Calculated properties

We ran r2SCAN+rVV10 on a surface Hf atom (bonded to 4 O, and to O and F of the adsorbate; 0.8 Å below the adsorbate-free surface's top heavy atom) beside intact adsorbed hexafluoroacetylacetone (enol) on pristine monoclinic HfO2(001) (surface concentration Γ = 0.95 nm⁻²) (remark: the surface is metastable, as it has a lower form; at best metastable, as a reacted form is lower; a bond of the surface opens) and found that its smallest bond length d(Hf–O) is 1.91 Å, its longest Hf–O bond length is 2.16 Å, its r(Hf_surf–O_ads) is 2.21 Å and its r(Hf_surf–F_ads) is 2.37 Å.